DFT results

When PbSiO3 (phase not stated) is measured, the formation enthalpy is -1145.7 kJ/mol (298 K). SevenNet-l3i5+D3(BJ) (machine-learned potential) predicts that lead(II) metasilicate [#221] has a formation energy from the elements of -1.88 eV per atom.